DFT results

WScMg2S3O3 in No. 1
functional: SCAN+rVV10
remark: doubtful: it includes the strain energy of another functional's geometry
E_mix (ref. Mg2ScWO6 and Mg2ScWS6, both R3): 86.18 meV per atom

WScMg2SO5 in No. 1
functional: SCAN+rVV10
remark: doubtful: it includes the strain energy of another functional's geometry
E_mix (ref. Mg2ScWO6 and Mg2ScWS6, both R3): 77.43 meV per atom